Calculated properties

| compound | space group | functional | mean atomic volume [Å³ per atom] |
|---|---|---|---|
| FeRhBe2 | Fm-3m, cubic | r2SCAN meta-GGA | 10.1 |
| CoSbO4 | P2/c, monoclinic | r²SCAN+U | 10.0 |
| Sc3AlCrN5 | Cm, monoclinic | r2SCAN meta-GGA | 10.6 |
| BaSrCu2S3 | C2/m, monoclinic | r2SCAN meta-GGA | 22.4 |
| GaCl2F | P-1, triclinic | r²SCAN+rVV10 | 21.3 |
| Fe2Ni2Ir | Pmma, orthorhombic | r2SCAN meta-GGA | 12.1 |
| Ti2VMoTe5 | P-1, triclinic | r²SCAN+rVV10 | 24.5 |
| Zn5N3 | P-3m1, trigonal | r2SCAN meta-GGA | 13.6 |